DFT results

r²SCAN gives Ag₃AsSe₄ (#215) a lattice constant a of 5.935 Å, a density of 5.674 g/cm³ and a mean distance to the nearest neighbour of 2.486 Å.

r²SCAN gives α-O₃U (#164) an energy of formation of -3.2 eV per atom. In experiments on O3U (phase not stated), the formation enthalpy is -294 kcal/mol (298 K).